Calculated properties

r²SCAN run on Pt segregant at the Σ11 (113)[1-10] STGB in fcc Cu, Cu-site substitution at the loosest site, GB area per solute 0.85 nm² (remark: this method missed its lab check) finished: segregation energy from substitutional solution in bulk copper (negative when the solute is bound) = -0.14 eV